Calculated properties

When HfRhPdGa (space group F-43m) is calculated with DFT (r2SCAN), the permittivity at 633 nm (ε1) is 3.0 and the permittivity at 633 nm (ε2) is 8.3.
When AuIrS2 (space group C2/c) is calculated with DFT (r2SCAN), the electron mass (at 6° from the normal to the ab plane) is 0.29 m_e, the electron mass (at 6° from a) is 0.32 m_e and the electron mass (along b) is 0.68 m_e.
We ran r²SCAN+rVV10 on LaYCl6 (space group R-3) and found that its electron mass (in the ab plane) is 27 m_e and its electron mass (along c) is 22 m_e.
We ran r²SCAN+rVV10 on Rb2HgNp3S8 (space group R3m) and found that its nearest neighbours (Hg–S) is 2.50 Å, its nearest neighbours (Np–S) is 2.64 Å and its nearest neighbours (Rb–S) is 3.20 Å.
We ran DFT (r2SCAN) on K2ThRe2N6 (space group C2/m) and found that its nearest neighbours (Re–N) is 1.76 Å, its nearest neighbours (Th–N) is 2.41 Å and its nearest neighbours (K–N) is 2.99 Å.
We ran DFT (r2SCAN) on Ba3In2Ge3 (space group Cmcm) and found that its reflectance (450 nm) is 54 %, its reflectance (550 nm) is 51 %, its reflectance (633 nm) is 49 % and its reflectance (650 nm) is 49 %.
We ran DFT (r2SCAN) on BaMg2In3 (space group P63/mmc) and found that its unscreened plasma energy of free electrons is 4.46 eV, its least unscreened plasma energy over polarisations is 3.55 eV, its lowest plasmon is 10.33 eV, its plasmonic quality −ε1/ε2 at 633 nm is 0.85, its sunlight absorbed by an opaque piece is 28 % and its daylight through a 10 nm film is 28 %.
We ran r²SCAN+U on KTlUI6 (space group P-31c) and found that its other spins edge below the valence band top is 0.23 eV and its other spins edge above the conduction band bottom is 1.15 eV.
When C16H8S3 (space group Pmn2_1) is calculated with r²SCAN+rVV10, the electron density of states mass is 6.2 m_e, the effective density of conduction states at 300 K is 3.9e+20 per cm³, the distance to the next conduction band is 0.00 eV, the hole mass is 2.6 m_e, the hole density of states mass is 3.8 m_e and the effective density of valence states at 300 K is 1.8e+20 per cm³.
When RbCaCoCl5 (space group C2/c) is calculated with r²SCAN+U+rVV10, the site moments (Co) is 2.60 μB.
We ran r²SCAN+U on SrCo3(PO4)3 (space group Imma) and found that its elastic constant (C44) is 47.9 GPa, its elastic constant (C55) is 51.2 GPa and its elastic constant (C66) is 54.8 GPa.
When MgCO3·3H2O (space group P21/c) is calculated with r²SCAN+rVV10, the bulk modulus is 42 GPa.